Calculated properties

## tetragonal LaMg2Zn4 (I4/mmm)
DFT (r2SCAN) results
ħω_p: 4.15 eV
root-mean-square Fermi velocity: 5.77 ×10⁵ m/s
product of resistivity and mean free path: 18.2 ×10⁻¹⁶ Ω m²
min. plasma freq.: 3.90 eV
largest intraband plasma frequency: 4.62 eV
resistivity scaling figure of merit ρλ for the best axis: 15.4 ×10⁻¹⁶ Ω m²